Computed values

| Crystal | Space group | Method | Remark | net spin moment [μB per atom] |
|---|---|---|---|---|
| Ca3Ir4Si4 | I-43m | r2SCAN | - | 0.0 |
| 6H-Ba4Ta2O9 | P63/m | r2SCANh | - | 0.0 |
| NiCO3 | R-3c | B3LYP | - | 0.0 |
| LiMn2Al8 | Cm | r2SCAN | - | 0.0 |
| Cr2TiS4 | C2/m | r2SCAN | the magnetic order is undecided | 1.1 |
| ThNiAl | P-62m | r2SCAN | - | 0.0 |
| Rb2Mg2S3 | C2/m | HSE06 | - | 0.0 |
| Sr3Sb2Te2S4 | R-3m | r2SCAN+rVV10 | - | 0.0 |
| TbCuSb2 | P4/nmm | r2SCAN | 4f moments left out | 0.0 |
| V5Ge2B | I4/mcm | r2SCAN | - | 0.0 |
| LiCuGa2Te4 | I-4 | HSE06 | - | 0.0 |
| Sn4SbTe3 | I4/mmm | r2SCAN+rVV10 | - | 0.0 |